{"compound": "melilite-type Eu2Be2SiO7", "method": "HSE06", "calculated band gap [eV]": 3.31}